Task: estimate the r2SCAN result for Sn at the coincidence interface of Al(111) with Al2-terminated α-Al2O3(0001) (substituting on the most open Al site, one solute atom per 0.83 nm², matched at 3:1 surface cells, rotated by 30°, Al2O3 strained by 2.8% and 2.8%) (remark: not checked against measurements; an idealized interface, with no sites tried inside the Al2O3; the interface's composition is only metastable).
Answer: segregation energy relative to a substitutional site in bulk Al (negative = favorable segregation) -0.31 eV